Calculated properties

Formula, Symmetry, System, Theory, Remark, Calculated E_g [eV]
monoclinic SrNb2C2, P2/m, +1% biaxial strain parallel to (010), LDA, -, 0.00
ZrVSi4, P2, -, r²SCAN, -, 0.00
Ge2STe, Cm, -2.25% biaxial strain in the (100) plane, PBE0@PBE, "doubtful: the step to a band edge, which was taken from another method's bands, may not hold here", 0.91
ScAlO3 perovskite, Pnma, -, HSE, -, 6.62
trigonal CdZn5O6, P3m1, "-1.5% (0001) biaxial strain, out-of-plane dimension fixed", GGA-PBE, -, 0.19
monoclinic KYAg8, C2/m, -3% biaxial strain parallel to (001), GGA-PBE, -, 0.00
HfZrS4, P21/m, -, HSE06@PBE, -, 2.04
cubic Ni2WSb, Fm-3m, -, AM05, -, 0.00